DFT results

HSE06@PBE run on InGaSe₂ in P3m1, 2D slab, 4-layer stack finished: calculated band gap Eg = 1.25 eV
PBEsol run on TiCoNi₂Al₂ in Amm2 finished: calculated band gap Eg = 0.00 eV
HSE06@PBE run on GaAlN₂ in Pmn2₁ finished: calculated band gap Eg = 4.27 eV
HSE06@PBE run on monoclinic zinc tungstate(001) surface, 7.5 Å slab finished: calculated band gap Eg = 4.56 eV
PBEsol run on CoCuAl2, (110) film, about 10 Å thick, with Ni for the outermost Al finished: calculated band gap Eg = 0.00 eV
r2SCAN run on Ti₂CN in P4/mmm finished: calculated band gap Eg = 0.00 eV
HSE06@PBE run on low cristobalite (silicon dioxide), (001) facet, 6.8 Å slab finished: calculated band gap Eg = 5.61 eV [experiment: bulk SiO2 (phase not stated): band gap 9.0 eV (indirect)]
HSE06@PBE run on MgCd₂ZnTe₄ in I-4 finished: calculated band gap Eg = 2.14 eV